{"formula": "alpha-SnSe", "sg": "Pnma", "case": "+2.25% shear strain between [010] and [001]", "xc": "rev-vdW-DF2", "me* [m0]": 0.16}
{"formula": "La2PbI2", "sg": "R-3m", "case": "-0.5% biaxial strain in the (001) plane", "xc": "vdW-DF3-opt1", "remark": "doubtful: the gap is so narrow that the bands may be inverted", "me* [m0]": 0.29}
{"formula": "In7GaTe3Se5", "sg": "#156", "xc": "r²SCAN+D3(BJ)", "me* [m0]": 0.12}
{"formula": "SrPdAs2O6", "sg": "#160", "xc": "rSCAN", "me* [m0]": 1.03}
{"formula": "Mg2C3", "sg": "#58", "xc": "DFT-r2SCAN", "me* [m0]": 0.46}
{"formula": "C6H4ClNO", "sg": "P21", "case": "at 1 GPa", "xc": "DFT (LDA)", "remark": "doubtful", "me* [m0]": 5.23}
{"formula": "Na5H4F", "sg": "#166", "case": "(0001) biaxial strain, ε = -0.5%", "xc": "mBJ", "me* [m0]": 0.66}
{"formula": "C8H4N2S2", "sg": "#14", "xc": "r²SCAN+D3(BJ)", "remark": "doubtful", "me* [m0]": 6.23}
{"formula": "C4H6N4O3Se2", "sg": "#2", "case": "at a pressure of 1 GPa", "xc": "r²SCAN+rVV10", "me* [m0]": 2.31}
{"formula": "orthorhombic Bi2Se3", "sg": "Pnma", "case": "-1.5% biaxial strain in the (001) plane", "xc": "DFT-r2SCAN", "me* [m0]": 0.29, "experimental value": "unstrained Bi2Se3 (trigonal, R-3m): electron mass = 0.15 m_e (density-of-states)"}
{"formula": "InCuTiCl6", "sg": "#149", "case": "(0001) biaxial strain, ε∥ = +1.5%, ε⊥ = 0", "xc": "DFT-PBEsol", "remark": "doubtful: the gap is so narrow that the bands may be inverted", "me* [m0]": 2.01}
{"formula": "Pb4GeSe3Te2", "sg": "#166", "case": "keeping the Pb4SnSe3Te2 lattice", "xc": "r²SCAN+rVV10", "me* [m0]": 0.17}
{"formula": "C14H12N2S4", "sg": "P-1", "case": "at 2 GPa", "xc": "r²SCAN+rVV10", "remark": "doubtful", "me* [m0]": 1.87}
{"formula": "Zr4IrRh3As4", "sg": "#215", "xc": "vdW-DF-cx", "me* [m0]": 0.51}
{"formula": "Cu2HgSiSSe3", "sg": "#8", "xc": "PBEsol+U", "me* [m0]": 0.07}
{"formula": "Sr2NiWO6", "sg": "#87", "case": "ε_[001] = -1%, uniaxial", "xc": "DFT-r2SCAN", "remark": "doubtful", "me* [m0]": 0.92}
{"formula": "ordered Al0.5Ga0.5N", "sg": "#156", "xc": "DFT-r2SCAN", "me* [m0]": 0.24}
{"formula": "stibnite Sb2S3", "sg": "Pnma", "case": "-1.5% biaxial strain in the (100) plane", "xc": "r²SCAN+D3(BJ)", "me* [m0]": 0.41}
{"formula": "KGaSe2", "sg": "#122", "xc": "DFT-PBEsol", "me* [m0]": 0.26}
{"formula": "LuTaN2O", "sg": "P21/c", "xc": "DFT-PBEsol", "me* [m0]": 0.71}
{"formula": "C20H13Br2Sb", "sg": "P-1", "xc": "r²SCAN+D3(BJ)", "remark": "doubtful", "me* [m0]": 5.35}
{"formula": "C8H18N2Te4", "sg": "#12", "case": "at a pressure of 1 GPa", "xc": "HSE06+D3(BJ)", "me* [m0]": 1.21}
{"formula": "C18H16S2", "sg": "P21/c", "case": "at 3 GPa", "xc": "r²SCAN+D3(BJ)", "remark": "doubtful: two programs disagree under rVV10", "me* [m0]": 2.25}
{"formula": "CO2", "sg": "#15", "xc": "EV93", "me* [m0]": 0.72}